Computed values

Q: What does rev-vdW-DF2 give for the reaction HI* → H* + I* on Si-terminated NbSi2(10-12) precovered with 5.2 I per nm² (1.53 nm² cell) (remark: the surface itself rearranges; the saddle is mainly another motion than the bond's breaking)?
A: The I-H distance in the transition state (breaking bond) is 1.70 Å, the magnitude of the transition state's imaginary frequency (rigid slab) is 43 cm-1, the net Bader charge on the adsorbate in the transition state is -0.02 e and the zero-point correction to the forward barrier is -0.02 eV.

Q: What does rev-vdW-DF2 give for the reaction HI* → H* + I* on Si/Ti-terminated Ti5Si3(0001) (remark: the program warned about an electronic state; the saddle is mainly another motion than the bond's breaking)?
A: The I-H distance in the transition state (breaking bond) is 1.74 Å, the magnitude of the transition state's imaginary frequency (rigid slab) is 114 cm-1, the net Bader charge on the adsorbate in the transition state is -0.24 e and the zero-point correction to the forward barrier is -0.01 eV.